When ThIn (Cmcm) is calculated with GGA-PBEsol, the magnetic moment per atom is 0.0 μ_B/atom.